Relaxed structures from a DFT study of SiH2I2 adsorbed on Ni/Si-terminated NiSi(111) precovered with 7.8 Ni per nm²

They can include metastable forms and reference structures, such as a clean host or a free molecule. Learned potentials proposed many of the starting structures, and made any amorphous part.

A slab (H2I2Ni51Si49), relaxed in rev-vdW-DF2 with the first 51 atoms held:
104
Lattice="12.2077 0 0 -3.6401 9.4845 0 0 0 27.5" pbc="T T F"
Si 10.925 0.632 6
Si 5.643 3.794 6
Si 0.36 6.955 6
Ni 10.224 2.833 6.214
Ni 4.942 5.995 6.214
Ni -0.341 9.156 6.214
Si 5.426 0.475 6.349
Si 0.144 3.637 6.349
Si 7.069 6.798 6.349
Si 1.746 1.488 6.425
Si 8.671 4.65 6.425
Si 3.389 7.811 6.425
Ni 3.874 2.291 6.56
Ni -1.409 5.453 6.56
Ni 5.516 8.614 6.56
Si 8.455 1.331 6.774
Si 3.172 4.492 6.774
Si -2.11 7.654 6.774
Ni 6.365 2.25 7.511
Ni 1.083 5.412 7.511
Ni 8.008 8.573 7.511
Ni -0.119 1.743 7.78
Ni 6.806 4.905 7.78
Ni 1.523 8.066 7.78
Si 9.998 2.662 8.517
Si 4.716 5.824 8.517
Si -0.567 8.985 8.517
Ni 2.372 1.702 8.731
Ni 9.297 4.863 8.731
Ni 4.015 8.025 8.731
Si 6.102 0.357 8.942
Si 4.499 2.505 8.866
Si 0.82 3.518 8.942
Si -0.783 5.667 8.866
Si 7.745 6.68 8.942
Si 6.142 8.828 8.866
Ni 8.229 1.16 9.077
Ni 2.947 4.321 9.077
Ni -2.336 7.483 9.077
Si 0.603 0.2 9.291
Si 7.528 3.361 9.291
Si 2.246 6.522 9.291
Ni 10.721 1.119 10.028
Ni 5.438 4.28 10.028
Ni 0.156 7.441 10.028
Ni 4.236 0.612 10.296
Ni -1.046 3.773 10.296
Ni 5.879 6.934 10.296
Si 2.147 1.531 11.033
Si 9.072 4.692 11.033
Si 3.789 7.854 11.033
Ni 6.721 0.567 11.243
Ni 1.446 3.74 11.247
Ni 8.39 6.899 11.224
Si 8.858 1.364 11.434
Si 5.211 2.383 11.43
Si 3.59 4.528 11.443
Si -0.065 5.558 11.402
Si 6.858 8.709 11.398
Si -1.671 7.692 11.486
Ni 0.413 0.024 11.615
Ni 7.336 3.198 11.634
Ni 2.057 6.356 11.618
Si -0.35 2.227 11.778
Si 6.577 5.392 11.78
Si 1.257 8.551 11.801
Ni 2.815 0.023 12.613
Ni 9.763 3.126 12.581
Ni 4.466 6.294 12.636
Ni -1.889 5.711 12.719
Ni 5 8.869 12.707
Ni 3.368 2.579 12.755
Si 6.456 0.222 13.526
Si 1.221 3.389 13.536
Si 8.146 6.561 13.486
Ni 0.562 5.571 13.642
Ni 7.435 8.777 13.649
Ni 5.807 2.453 13.685
Si 9.601 1.006 14.011
Ni -0.503 1.848 13.96
Si 4.35 4.195 14.035
Ni 6.435 5.041 13.988
Ni 1.076 8.14 13.981
Si 0.938 0.085 14.057
Si 7.883 3.278 14.123
Si 2.594 6.43 14.072
Si 5.864 7.286 14.274
Si 4.207 0.95 14.353
Si -1.073 4.127 14.367
Si -0.948 6.995 14.463
Ni 2.151 1.853 14.831
Ni 9.103 5.081 14.819
Ni 3.826 8.226 14.815
Ni 7.695 1.235 15.114
Ni 9.237 7.577 15.127
Ni 2.459 4.386 15.242
Ni -0.91 9.018 15.295
Ni 9.683 2.754 15.362
Ni 4.391 5.944 15.483
I 1.734 2.696 17.164
Si 3.271 5.08 17.282
I 4.439 7.933 17.252
H 2.238 5.793 18.092
H 4.253 4.455 18.224

A slab (H2I2Ni51Si49), relaxed in rev-vdW-DF2 with the first 51 atoms held:
104
Lattice="12.2077 0 0 -3.6401 9.4845 0 0 0 27.5" pbc="T T F"
Si 10.925 0.632 6
Si 5.643 3.794 6
Si 0.36 6.955 6
Ni 10.224 2.833 6.214
Ni 4.942 5.995 6.214
Ni -0.341 9.156 6.214
Si 5.426 0.475 6.349
Si 0.144 3.637 6.349
Si 7.069 6.798 6.349
Si 1.746 1.488 6.425
Si 8.671 4.65 6.425
Si 3.389 7.811 6.425
Ni 3.874 2.291 6.56
Ni -1.409 5.453 6.56
Ni 5.516 8.614 6.56
Si 8.455 1.331 6.774
Si 3.172 4.492 6.774
Si -2.11 7.654 6.774
Ni 6.365 2.25 7.511
Ni 1.083 5.412 7.511
Ni 8.008 8.573 7.511
Ni -0.119 1.743 7.78
Ni 6.806 4.905 7.78
Ni 1.523 8.066 7.78
Si 9.998 2.662 8.517
Si 4.716 5.824 8.517
Si -0.567 8.985 8.517
Ni 2.372 1.702 8.731
Ni 9.297 4.863 8.731
Ni 4.015 8.025 8.731
Si 6.102 0.357 8.942
Si 4.499 2.505 8.866
Si 0.82 3.518 8.942
Si -0.783 5.667 8.866
Si 7.745 6.68 8.942
Si 6.142 8.828 8.866
Ni 8.229 1.16 9.077
Ni 2.947 4.321 9.077
Ni -2.336 7.483 9.077
Si 0.603 0.2 9.291
Si 7.528 3.361 9.291
Si 2.246 6.522 9.291
Ni 10.721 1.119 10.028
Ni 5.438 4.28 10.028
Ni 0.156 7.441 10.028
Ni 4.236 0.612 10.296
Ni -1.046 3.773 10.296
Ni 5.879 6.934 10.296
Si 2.147 1.531 11.033
Si 9.072 4.692 11.033
Si 3.789 7.854 11.033
Ni 1.454 3.748 11.23
Ni 8.372 6.896 11.234
Ni 6.726 0.576 11.253
Si 8.869 1.367 11.44
Si 5.21 2.386 11.405
Si 3.586 4.538 11.439
Si -0.084 5.554 11.431
Si -1.704 7.694 11.441
Si 6.859 8.705 11.428
Ni 0.407 0.048 11.636
Ni 7.34 3.19 11.591
Ni 2.049 6.368 11.628
Si -0.334 2.241 11.768
Si 6.572 5.391 11.788
Si 1.295 8.564 11.804
Ni 9.762 3.15 12.632
Ni 4.478 6.3 12.589
Ni -0.801 9.456 12.579
Ni 3.368 2.567 12.721
Ni 4.994 8.867 12.718
Ni -1.957 5.734 12.762
Si 1.172 3.447 13.508
Si 8.088 6.612 13.518
Si 6.471 0.317 13.568
Ni 5.789 2.504 13.643
Ni 0.524 5.676 13.671
Ni 7.434 8.823 13.685
Ni -0.51 1.892 13.945
Si 9.552 1.001 14.008
Si 7.865 3.35 13.973
Ni 6.384 5.088 13.985
Ni 1.127 8.256 14.01
Si 0.952 0.169 14.089
Si 4.303 4.171 14.079
Si 2.594 6.523 14.094
Si -0.968 7.36 14.056
Si 4.174 1.044 14.391
Si -1.08 4.243 14.368
Si 5.807 7.378 14.401
Ni 2.13 1.962 14.833
Ni 9.006 5.132 14.905
Ni 3.773 8.312 14.88
Ni 2.365 4.478 15.092
Ni -2.904 7.635 15.105
Ni 7.634 1.43 15.205
Ni 9.76 2.78 15.305
Ni 4.36 5.973 15.359
Ni -0.915 9.137 15.376
H 6.964 1.744 16.669
H 10.21 2.669 16.797
Si 8.478 2.378 17.048
I 8.022 4.959 17.323
I 8.771 1.398 19.287

A slab (H2I2Ni51Si49), relaxed in rev-vdW-DF2 with the first 51 atoms held:
104
Lattice="12.2077 0 0 -3.6401 9.4845 0 0 0 27.5" pbc="T T F"
Si 10.925 0.632 6
Si 5.643 3.794 6
Si 0.36 6.955 6
Ni 10.224 2.833 6.214
Ni 4.942 5.995 6.214
Ni -0.341 9.156 6.214
Si 5.426 0.475 6.349
Si 0.144 3.637 6.349
Si 7.069 6.798 6.349
Si 1.746 1.488 6.425
Si 8.671 4.65 6.425
Si 3.389 7.811 6.425
Ni 3.874 2.291 6.56
Ni -1.409 5.453 6.56
Ni 5.516 8.614 6.56
Si 8.455 1.331 6.774
Si 3.172 4.492 6.774
Si -2.11 7.654 6.774
Ni 6.365 2.25 7.511
Ni 1.083 5.412 7.511
Ni 8.008 8.573 7.511
Ni -0.119 1.743 7.78
Ni 6.806 4.905 7.78
Ni 1.523 8.066 7.78
Si 9.998 2.662 8.517
Si 4.716 5.824 8.517
Si -0.567 8.985 8.517
Ni 2.372 1.702 8.731
Ni 9.297 4.863 8.731
Ni 4.015 8.025 8.731
Si 6.102 0.357 8.942
Si 4.499 2.505 8.866
Si 0.82 3.518 8.942
Si -0.783 5.667 8.866
Si 7.745 6.68 8.942
Si 6.142 8.828 8.866
Ni 8.229 1.16 9.077
Ni 2.947 4.321 9.077
Ni -2.336 7.483 9.077
Si 0.603 0.2 9.291
Si 7.528 3.361 9.291
Si 2.246 6.522 9.291
Ni 10.721 1.119 10.028
Ni 5.438 4.28 10.028
Ni 0.156 7.441 10.028
Ni 4.236 0.612 10.296
Ni -1.046 3.773 10.296
Ni 5.879 6.934 10.296
Si 2.147 1.531 11.033
Si 9.072 4.692 11.033
Si 3.789 7.854 11.033
Ni 6.741 0.582 11.228
Ni 1.453 3.741 11.236
Ni 8.36 6.893 11.267
Si 5.223 2.399 11.406
Si -0.081 5.545 11.394
Si -1.716 7.699 11.427
Si 6.876 8.71 11.429
Si 8.883 1.365 11.452
Si 3.596 4.516 11.466
Ni 0.425 0.048 11.645
Ni 7.339 3.189 11.629
Ni 2.051 6.353 11.6
Si -0.345 2.234 11.789
Si 6.559 5.394 11.811
Si 1.308 8.555 11.754
Ni 9.77 3.136 12.612
Ni 4.469 6.32 12.555
Ni 3.372 2.544 12.68
Ni -1.94 5.699 12.732
Ni 5.04 8.881 12.733
Ni -0.814 9.448 12.656
Si 6.473 0.244 13.502
Si 1.234 3.45 13.529
Ni 0.493 5.635 13.612
Si 8.141 6.55 13.585
Ni 5.795 2.463 13.667
Ni 7.511 8.735 13.7
Si -0.957 7.376 13.892
Ni 1.17 8.183 13.927
Ni -0.443 1.862 13.992
Ni 6.336 4.963 13.972
Si 2.587 6.399 14.01
Si 9.675 0.947 14.079
Si 7.873 3.253 14.056
Si 0.964 0.098 14.273
Si 5.825 7.26 14.328
Si 4.214 1.018 14.352
Si -1.064 4.131 14.357
Si 4.141 3.746 14.563
Ni 2.201 1.965 14.834
Ni 9.071 4.998 14.839
Ni 3.771 8.174 14.773
Ni 7.712 1.218 15.066
Ni 4.35 5.828 15.239
Ni 9.684 2.726 15.35
Ni 2.132 4.567 15.306
Ni -2.695 7.47 15.354
Ni -0.759 9.055 15.407
H 0.097 8.757 16.723
Si -1.053 7.529 16.976
I 8.533 5.821 17.139
I 0.604 5.513 17.34
H -1.301 7.733 18.434

A slab (H2I2Ni51Si49), relaxed in rev-vdW-DF2 with the first 51 atoms held:
104
Lattice="12.2077 0 0 -3.6401 9.4845 0 0 0 27.5" pbc="T T F"
Si 10.925 0.632 6
Si 5.643 3.794 6
Si 0.36 6.955 6
Ni 10.224 2.833 6.214
Ni 4.942 5.995 6.214
Ni -0.341 9.156 6.214
Si 5.426 0.475 6.349
Si 0.144 3.637 6.349
Si 7.069 6.798 6.349
Si 1.746 1.488 6.425
Si 8.671 4.65 6.425
Si 3.389 7.811 6.425
Ni 3.874 2.291 6.56
Ni -1.409 5.453 6.56
Ni 5.516 8.614 6.56
Si 8.455 1.331 6.774
Si 3.172 4.492 6.774
Si -2.11 7.654 6.774
Ni 6.365 2.25 7.511
Ni 1.083 5.412 7.511
Ni 8.008 8.573 7.511
Ni -0.119 1.743 7.78
Ni 6.806 4.905 7.78
Ni 1.523 8.066 7.78
Si 9.998 2.662 8.517
Si 4.716 5.824 8.517
Si -0.567 8.985 8.517
Ni 2.372 1.702 8.731
Ni 9.297 4.863 8.731
Ni 4.015 8.025 8.731
Si 6.102 0.357 8.942
Si 4.499 2.505 8.866
Si 0.82 3.518 8.942
Si -0.783 5.667 8.866
Si 7.745 6.68 8.942
Si 6.142 8.828 8.866
Ni 8.229 1.16 9.077
Ni 2.947 4.321 9.077
Ni -2.336 7.483 9.077
Si 0.603 0.2 9.291
Si 7.528 3.361 9.291
Si 2.246 6.522 9.291
Ni 10.721 1.119 10.028
Ni 5.438 4.28 10.028
Ni 0.156 7.441 10.028
Ni 4.236 0.612 10.296
Ni -1.046 3.773 10.296
Ni 5.879 6.934 10.296
Si 2.147 1.531 11.033
Si 9.072 4.692 11.033
Si 3.789 7.854 11.033
Ni 6.726 0.584 11.242
Ni 1.452 3.736 11.219
Ni 8.358 6.899 11.247
Si 8.859 1.397 11.431
Si 3.58 4.54 11.429
Si -0.068 5.542 11.432
Si -1.707 7.676 11.414
Si 6.835 8.713 11.405
Si 5.19 2.385 11.45
Ni 0.406 0.035 11.587
Ni 7.316 3.208 11.614
Ni 2.047 6.371 11.628
Si -0.353 2.241 11.825
Si 6.559 5.397 11.802
Si 1.319 8.568 11.795
Ni 4.474 6.315 12.586
Ni -0.796 9.447 12.566
Ni 9.75 3.152 12.661
Ni -1.94 5.726 12.726
Ni 4.991 8.91 12.732
Ni 3.318 2.573 12.781
Si 1.195 3.483 13.502
Si 8.094 6.62 13.536
Si 6.419 0.346 13.556
Ni 7.443 8.827 13.625
Ni 5.75 2.541 13.711
Ni 0.498 5.68 13.687
Si 0.991 0.109 13.938
Si 9.605 1.063 13.974
Si 4.255 4.272 14.015
Ni 6.368 5.126 14.014
Si -0.999 7.373 13.99
Ni 1.101 8.271 14
Ni -0.487 1.908 14.09
Si 7.827 3.387 14.053
Si 2.574 6.529 14.087
Si 4.103 1.089 14.435
Si -1.13 4.266 14.436
Si 5.806 7.406 14.405
Ni 9.016 5.105 14.847
Ni 3.75 8.321 14.84
Ni 1.971 1.957 14.952
Ni 7.718 1.386 15.123
Ni 9.275 7.638 15.148
Ni 2.338 4.531 15.161
Ni 4.354 6.018 15.385
Ni -0.908 9.103 15.409
H 0.374 1.524 15.544
Ni 9.699 2.766 15.471
H 8.568 2.067 16.378
Si -0.719 2.273 16.645
I 1.795 3.443 17.329
I -2.265 8.414 17.446
